Relaxed structures from a DFT study of Mo substituting for Al at the coincidence interface of NiAl(110) with O-terminated α-quartz SiO2(0001)

They can include metastable forms and reference structures, such as a clean host or a free molecule. Learned potentials proposed many of the starting structures, and made any amorphous part.

A slab (Al91MoNi92O96Si40, net moment 3.7 μB), relaxed in r2SCAN with the first 54 atoms held:
320
Lattice="8.5906 0 0 0 20.2483 0 0 0 36.5" pbc="T T F"
Si 1.721 12.199 15.049
O 2.204 10.683 15.067
Si 1.805 7.101 15.336
Si 5.924 9.851 15.316
Si 1.688 17.089 15.341
Si 6.051 14.707 15.378
Si 6.151 19.43 15.353
Si 1.35 2.234 15.541
Si 5.831 4.633 15.468
O 5.475 0.411 16.125
O 1.165 8.38 16.137
O 6.087 8.532 16.229
O 5.422 11.062 16.289
O 6.557 13.489 16.318
O 2.344 15.921 16.283
O 1.01 3.581 16.354
O 2.326 6.003 16.386
O 5.229 15.69 16.383
O 0.728 17.831 16.438
O 6.41 18.176 16.367
O 6.87 3.853 16.504
Al 2.36 9.73 16.47
O 1.416 0.973 16.603
O 4.889 5.296 16.65
O 1.46 12.817 16.575
Al 8.49 4.444 17.481
Al 3.287 5 17.531
Al 5.874 12.322 17.498
Al 5.809 16.915 17.548
Al 3.006 16.685 17.829
Al 0.069 16.781 17.811
Al 0.117 0.612 17.944
Al 2.833 0.674 17.907
Al 5.644 0.659 17.853
Al 0.334 8.46 17.875
Al 0.188 12.48 17.932
Al 2.891 12.56 17.924
Ni 1.487 14.754 17.912
Al 5.774 8.43 17.958
Ni 4.417 14.513 18.017
Ni 7.367 14.653 18.017
Al 5.869 4.613 18.116
Ni 4.17 10.477 18.078
Ni 1.561 18.764 18.133
Ni 7.201 18.951 18.122
Ni 7.101 2.482 18.219
Ni 1.925 3.15 18.195
Ni 1.363 6.28 18.234
Ni 4.206 18.799 18.171
Ni 4.3 2.659 18.31
Ni 7.466 6.517 18.319
Ni 7.521 10.481 18.267
Ni 2.962 8.428 18.371
Ni 1.549 10.507 18.466
O 3.618 18.619 6.502
O 4.515 12.817 6.594
O 8.096 16.004 6.606
O 0.289 10.151 6.719
O 0.007 0.393 6.843
O 4.614 2.853 6.846
O 8.557 5.291 6.85
O 4.35 7.268 6.871
O 5.253 11.877 7.679
O 0.922 4.362 7.766
O 5.014 16.925 7.784
O 0.911 19.724 7.816
O 5.273 1.829 7.909
O 0.964 9.305 7.916
Si 7.527 16.323 8.049
Si 3.85 18.122 8.015
O 5.218 6.63 8.07
Si 4.05 12.87 8.143
Si 8.335 10.338 8.231
O 6.293 17.477 8.167
Si 8.287 0.368 8.43
Si 4.067 2.819 8.366
Si 8.296 5.2 8.44
Si 3.971 7.627 8.402
O 2.629 12.287 8.579
O 6.916 9.772 8.678
O 6.962 14.955 8.743
O 2.582 17.401 8.698
O 2.621 2.279 8.757
O 7.056 4.423 9.072
O 2.668 7.041 9.104
O 4.365 9.041 9.065
O 0.115 11.644 9.105
O 4.423 14.1 9.107
O 8.554 17.044 9.09
O 4.403 19.228 9.069
O 7.016 19.918 9.059
O 0.128 1.6 9.385
O 4.447 3.98 9.425
O 0.092 6.423 9.421
Si 5.734 9.573 9.749
Si 1.529 12.128 9.747
Si 5.807 14.618 9.796
Si 1.384 17.335 9.762
Si 5.694 19.638 9.929
Si 1.565 2.074 9.953
Si 5.845 4.386 10.13
Si 1.427 6.998 10.13
O 5.403 10.953 10.513
O 1.348 13.518 10.525
O 1.289 18.725 10.61
O 5.351 0.792 10.682
O 1.101 8.476 10.689
O 5.47 15.913 10.691
O 1.327 3.461 10.762
O 5.669 5.838 10.816
O 6.234 8.46 10.813
O 2.006 10.986 10.79
O 6.307 13.432 10.78
O 1.713 16.149 10.815
O 2.147 0.959 10.964
O 5.998 18.515 11.058
O 6.157 3.274 11.268
O 1.823 5.998 11.356
Si 1.654 9.666 11.635
Si 5.829 12.111 11.555
Si 1.589 14.737 11.551
Si 6.063 7.13 11.689
Si 5.787 17.074 11.747
Si 1.778 19.813 11.689
Si 5.725 1.824 11.849
Si 1.515 4.524 11.953
O 3.013 9.157 12.33
O 2.977 14.537 12.372
O 7.461 6.893 12.469
O 7.063 11.631 12.461
O 4.53 12.422 12.476
O 0.285 14.747 12.534
O 3.071 19.315 12.512
O 7.15 16.768 12.577
O 4.382 2.006 12.743
O 0.517 10.003 12.728
O 4.487 17.105 12.731
O 0.581 20.115 12.73
O 6.929 1.279 12.766
O 0.125 4.592 12.814
O 4.872 7.339 12.762
O 2.749 4.112 12.925
Si 3.886 13.626 13.338
Si 3.948 8.473 13.431
Si 8.174 15.881 13.443
Si 8.121 11.024 13.493
Si 3.876 18.369 13.533
Si 8.122 0.66 13.641
Si 8.047 5.869 13.561
Si 3.683 3.058 13.719
O 0.822 16.733 14.042
O 4.851 9.607 14.132
O 5.102 14.36 14.114
O 5.176 19.108 14.118
O 0.358 12.251 14.18
O 0.23 1.899 14.434
O 0.664 6.549 14.374
O 4.873 3.827 14.499
O 2.901 13.115 14.5
O 6.825 5.527 14.576
O 3.068 7.731 14.569
O 7.355 10.218 14.66
O 7.587 19.859 14.744
O 2.796 2.309 14.84
O 7.402 15.331 14.755
O 2.925 17.975 14.787
Ni 7.175 16.689 19.714
Ni 4.48 12.615 19.768
Ni 7.213 12.614 19.829
Ni 4.455 16.677 19.775
Ni 7.222 0.534 19.933
Al 0.119 14.621 19.902
Al 2.965 14.636 19.871
Al 5.852 14.644 19.899
Ni 1.524 16.651 19.851
Ni 1.516 0.436 19.987
Ni 4.362 0.493 19.998
Al 0.158 2.539 19.961
Ni 7.346 4.532 20.015
Ni 4.293 4.557 20.006
Al 5.809 6.53 20.036
Al 2.986 6.614 20.006
Ni 7.272 8.546 20.001
Al 5.836 10.587 19.984
Ni 1.552 12.592 20.017
Al 0.061 18.698 19.987
Al 5.802 18.742 19.992
Al 5.795 2.546 20.128
Ni 1.556 4.577 20.134
Ni 4.515 8.58 20.132
Al 2.92 18.69 20.058
Al 2.913 2.477 20.176
Al 0.162 6.575 20.216
Al 0.076 10.593 20.239
Al 3.061 10.558 20.17
Ni 1.484 8.598 20.255
Ni 1.545 14.638 21.884
Ni 7.239 14.639 21.922
Ni 4.419 14.654 21.892
Al 0.063 16.654 21.897
Al 2.981 16.654 21.903
Al 5.836 16.673 21.907
Al 0.076 0.473 22.005
Al 2.946 0.457 22.049
Al 5.824 0.477 22.028
Ni 7.282 2.504 22.032
Ni 4.401 6.54 22.043
Al 0.078 12.637 22.011
Al 3.02 12.633 21.99
Al 5.82 12.632 21.956
Ni 1.486 18.673 22.013
Ni 4.407 18.68 21.999
Ni 7.243 18.697 22.014
Ni 1.486 2.493 22.085
Ni 4.387 2.498 22.092
Al 0.11 4.529 22.105
Al 2.962 4.531 22.113
Al 5.825 4.522 22.052
Ni 7.235 6.527 22.083
Ni 1.588 6.561 22.147
Al 2.998 8.571 22.146
Al 5.86 8.562 22.111
Ni 1.571 10.609 22.138
Ni 4.454 10.596 22.116
Ni 7.201 10.619 22.112
Al 0.079 8.572 22.167
Al 0.104 14.643 23.945
Al 2.972 14.648 23.939
Ni 1.536 16.664 23.905
Ni 1.508 0.487 24.042
Ni 1.563 12.614 24.009
Ni 7.221 12.627 24.043
Al 5.819 14.655 23.958
Ni 4.408 16.686 23.969
Ni 7.233 16.669 23.994
Al 0.093 18.696 24.022
Al 2.949 18.699 24.006
Al 5.822 18.695 24.033
Ni 4.403 0.477 24.064
Ni 7.25 0.479 24.066
Al 0.087 2.511 24.096
Al 2.954 2.498 24.093
Al 5.837 2.489 24.099
Ni 1.537 4.544 24.144
Ni 4.41 4.496 24.105
Ni 7.249 4.521 24.112
Al 0.101 6.549 24.137
Al 5.816 6.535 24.108
Al 0.094 10.6 24.101
Al 2.982 10.595 24.112
Al 5.835 10.606 24.136
Ni 4.413 12.618 24.09
Al 3.003 6.546 24.158
Ni 1.537 8.574 24.194
Ni 4.415 8.565 24.152
Ni 7.259 8.568 24.161
Ni 4.352 14.69 25.946
Ni 7.288 14.678 25.947
Al 0.178 16.662 25.924
Al 0.103 12.636 25.987
Ni 1.55 14.625 25.963
Al 2.913 16.676 25.957
Ni 4.332 18.692 26.01
Ni 7.296 18.66 26.029
Al 5.827 0.41 26.111
Al 0.11 0.474 26.06
Al 2.948 0.48 26.05
Ni 1.53 2.51 26.095
Ni 4.393 2.478 26.123
Ni 7.263 2.477 26.115
Al 0.095 4.55 26.142
Al 2.984 4.525 26.142
Al 5.822 4.504 26.145
Ni 7.182 6.533 26.12
Ni 1.523 10.585 26.111
Ni 4.389 10.62 26.095
Ni 7.275 10.626 26.111
Al 2.993 12.624 26.105
Al 5.787 16.666 26.087
Ni 1.535 18.715 26.055
Ni 1.589 6.56 26.151
Ni 4.463 6.552 26.205
Al 0.086 8.535 26.212
Al 2.991 8.579 26.188
Al 5.818 8.599 26.151
Al 5.782 12.719 26.188
Ni 7.352 12.643 27.935
Ni 1.488 12.659 27.917
Ni 4.185 16.602 27.941
Ni 7.46 16.667 27.852
Ni 1.564 0.462 27.982
Ni 4.347 0.478 28.032
Ni 7.288 0.497 28.029
Ni 1.529 4.518 28.037
Ni 0.049 6.48 28.045
Ni 5.866 14.766 27.951
Ni 1.493 16.693 28.032
Ni 5.789 18.541 27.963
Ni 7.255 4.441 28.079
Ni 4.405 4.538 28.105
Ni 1.516 8.595 28.148
Ni 4.45 8.708 28.114
Ni 7.192 8.796 28.106
Al 0.085 14.608 28.054
Al 2.993 14.584 28.072
Al 0.07 18.775 28.102
Al 0.135 2.458 28.208
Al 2.951 2.498 28.218
Al 5.815 2.462 28.196
Al 0.138 10.694 28.24
Al 2.93 10.672 28.172
Al 5.808 10.752 28.156
Al 3.023 18.689 28.168
Al 2.994 6.592 28.273
Mo 5.958 6.655 28.352
Al 5.863 16.732 29.569
Al 5.839 19.983 29.707
Al 8.468 7.906 29.785
Al 5.848 4.717 30.019
Al 8.587 16.687 29.952
